DFT results

Formula & Symmetry & Case & Theory & Remark & Result \\
\hline
beta-N₄Si₃ & P6₃/m & C_{Si}–Hᵢ pair, q = -1 & r2SCAN meta-GGA & - & q_Bader(Si) for one atom 3.8 Å from the defect center 3.08 e; q_Bader(Si) for one atom 3.9 Å from the defect center 3.07 e; q_Bader(N) for one atom 3.9 Å from the defect center -2.31 e; q_Bader(N) for one atom 4.0 Å from the defect center -2.32 e; q_Bader(Si) for one atom 4.0 Å from the defect center 3.07 e; q_Bader(N) for one atom 4.3 Å from the defect center -2.32 e \\
Si(100)-(2×1), with one OH and one H on each dimer, and every OH on the same side of the row & - & surface Si atom (bonded to H and 3 Si; 2.9 Å below the adsorbate-free surface's top heavy atom) beside reacted H2O2 (split into 2 × OH (on Si)), coverage 0.85 per nm² & r²SCAN on r²SCAN+rVV10 geometries & other products may be lower & Bader effective charge of silicon in the ground state 0.56 e; final-state Bader charge of Si, including the core-hole charge -0.81 e \\